Calculated properties

Crystal	Symmetry	Method	r2SCAN-calculated average linear thermal expansivity at T = 300 K [ppm/K]	Average linear thermal expansion coefficient from 300 to 1000 K calculated with r2SCAN [ppm/K]	r2SCAN-calculated mean Grüneisen constant at 300 K	Constant-volume thermal pressure coefficient at 300 K from the r2SCAN functional [MPa/K]
B2 FeCo	Pm-3m	r2SCAN, quasi-harmonic to first order	7.99	8.5	1.43	4.70
Ta2Ca4O9	#165	r2SCAN, quasi-harmonic to first order	8.04	9.4	1.24	2.97
CrN2	#194	r2SCAN, quasi-harmonic to first order	3.7	5.6	1.22	3.49
MgZnO2	Pmc21	r2SCAN, quasi-harmonic to first order	4.7	6.5	0.69	1.85
Li4ZrO4	Cmcm	r2SCAN, quasi-harmonic to first order	15.6	19.5	1.16	3.26
Ga2Mn6C	#225	r2SCAN, quasi-harmonic to first order	12.58	13.4	1.30	3.70
Cd3ZnS4	I-42m	r2SCAN, quasi-harmonic to first order	5.4	6.1	0.64	1.03
Zn2GeSiP4	I-4	r2SCAN, quasi-harmonic to first order	5.8	6.8	0.84	1.52